DFT results

RPBE//r2SCAN+rVV10 predicts that the etch step (*O)2SiCl2 + HCl(g) → (*O)SiCl3 + *OH (HCl breaking the Si-O back bond; once the site has reacted with 1 HCl) on α-cristobalite SiO2(101) with 4.9 Cl per nm² (1.63 nm² cell) (remark: not checked against measurements) has an initial-state adsorption energy Ead (negative for binding) of 0.33 eV, a ΔE (separated reactants → product) of 1.44 eV and a reaction energy ΔE at the best site identified (product minus isolated reactants) of 0.29 eV.